Computed values

Sb3AsO2S4 (Cm) | rVV10 | density 4.510 g/cm³ | mean distance to the nearest neighbour 2.286 Å | lattice constant a 14.58 Å | lattice constant b 3.800 Å | lattice constant c 7.986 Å | β of the conventional cell 91.93 °
CSi3 (P2/m) | r²SCAN | density 2.930 g/cm³ | mean distance to the nearest neighbour 1.925 Å | lattice constant a 5.644 Å | lattice constant b 3.022 Å | lattice constant c 6.401 Å | β of the conventional cell 91.78 °
Al2GaInP2Sb2 (Pm) | HSE06 | density 4.372 g/cm³ | mean distance to the nearest neighbour 2.472 Å | lattice constant a 6.842 Å | lattice constant b 4.183 Å | lattice constant c 7.219 Å | β of the conventional cell 90.16 °
Zn2Pd2La4BC (I4/mmm) | GGA-PBEsol | density 6.828 g/cm³ | mean distance to the nearest neighbour 2.469 Å | lattice constant a 7.491 Å | lattice constant c 7.991 Å | mean distance from the Pd site to its 2 nearest neighbours 1.998 Å